formula  symmetry  method  calculated smallest direct gap [eV]  shear modulus (Hill average) [GPa]  Young's modulus (Hill average) [GPa]  Poisson's ratio (Hill average)  longitudinal speed of sound in a polycrystal [km/s]  transverse speed of sound in a polycrystal [km/s]
ordered PbS$_{0.25}$Se$_{0.75}$  Pmmm, #47  HSE06  0.721  30.30  76.16  0.257  3.415  1.954